When the (100) surface of LaLuO3 (Pnma) is calculated with r²SCAN, the ionisation energy is 5.46 eV.
We ran r²SCAN on the (121) surface of Sr2GaTaO6 (I4/m) and found that its ionisation energy is 5.52 eV.
When the (0001) surface of CoTiO3 (R-3) is calculated with r²SCAN, the ionisation energy is 4.55 eV.
We ran r²SCAN on the HgO (213) surface (No. 139) and found that its ionisation energy is 6.01 eV.
When the CrCl$_2$F (001) surface (No. 71) is calculated with r²SCAN+U+rVV10, the ionisation energy is 7.61 eV.
We ran r²SCAN+rVV10 on the (100) surface of Pb2Ti3O8 (C2/m) and found that its ionisation energy is 5.08 eV.
We ran r²SCAN on the Sr$_2$F$_5$ (001) surface (No. 12) and found that its ionisation energy is 8.68 eV.
When the alpha-BiNbO$_4$ (010) surface is calculated with r²SCAN, the ionisation energy is 5.57 eV.
When the 1T-TiS$_2$ (0001) surface is calculated with r²SCAN+D4, the ionisation energy is 6.08 eV.
We ran r²SCAN+rVV10 on the (010) surface of CaMgO2 (Pmmn) and found that its ionisation energy is 4.61 eV.
When the (11-20) surface of wurtzite CdTe (P63mc) is calculated with r²SCAN, the ionisation energy is 5.57 eV. Measurements on CdTe (F-43m) find an ionisation energy of 5.8 eV.
We ran r²SCAN on the (110) surface of Pr2Ti3O8Cl2 (Pbcn) (remark: 4f levels left out) and found that its ionisation energy is 6.81 eV.